Calculated properties

Within PBEsol, HfZr₂TiO₈ in Pm, monoclinic (at 1.5 GPa) is found to have a maximum distance from Hf to its first-shell neighbors of 2.094 Å and a volume change of -1.212 %.
Hf2ZrSSe5 in Cm (+1% biaxial strain in the (001) plane) was studied in HSE06+D3, where its maximum distance from Hf to its first-shell neighbors equals 2.676 Å and its lattice strain perpendicular to the (001) planes equals -0.365 %.
o-hafnium oxide in Pca2₁, orthorhombic ([010] axis strained uniaxially by -3%) was studied in r²SCAN, where its maximum distance from Hf to its first-shell neighbors equals 2.233 Å and its mean lateral strain ε_lat equals 0.865 %.
HfZr2N in C2 (-1% uniaxial strain along [100]) was studied in r²SCAN, where its maximum distance from Hf to its first-shell neighbors equals 2.237 Å and its mean lateral strain ε_lat equals 0.308 %.
Within r²SCAN, Sc9Hf2Zr in Immm (-2.25% uniaxial strain along [010]) is found to have a maximum distance from Hf to its first-shell neighbors of 3.284 Å and a mean lateral strain ε_lat of 0.859 %.
Within r²SCAN, ScHfZr₃ in Cm, monoclinic (biaxial ε_∥ = +1.6%, (001) plane) is found to have a maximum distance from Hf to its first-shell neighbors of 3.252 Å and a lattice strain perpendicular to the (001) planes of -1.604 %.
Within r²SCAN, Hf₃ZrTi₂Au₃Cu₃ in Cmm2, orthorhombic ([001] axis strained uniaxially by +1.2%) is found to have a maximum distance from Hf to its first-shell neighbors of 3.408 Å and a mean lateral strain ε_lat of -0.456 %.
Within r²SCAN, Hf₂ZrTiO₈ in Cmm2, orthorhombic (biaxial ε_∥ = -2.4%, (001) plane) is found to have a maximum distance from Hf to its first-shell neighbors of 2.100 Å and a lattice strain perpendicular to the (001) planes of 1.673 %.
Hf₂ZrTi₃N₆ in C2/m, monoclinic ([100] axis strained uniaxially by -1.6%) was studied in r²SCAN, where its maximum distance from Hf to its first-shell neighbors equals 2.225 Å and its mean lateral strain ε_lat equals 0.409 %.
HfAl₅ in Cmmm, orthorhombic ([001] axis strained uniaxially by -1%) was studied in r²SCAN, where its maximum distance from Hf to its first-shell neighbors equals 2.914 Å and its mean lateral strain ε_lat equals 0.375 %.